Simulation summary

MoFe₂Pt in I-4m2, #119 by DFT (r2SCAN) (remark: doubtful) → cell volume per atom 13.6 Å³/atom
CdHg₂S₂Se in R3m, #160 by vdW-DF-cx → incompressibility 56 GPa
CrNi3 in P63/mmc by MACE-MPA-0 (machine-learned potential) (remark: not the ground state) → E_f -0.01 eV atom⁻¹
Sc₄Zr₂Al₂SiC in I4/mmm, #139, uniaxial strain ∥ [100]: -3.6% by DFT (PBEsol) → theoretical band gap 0.00 eV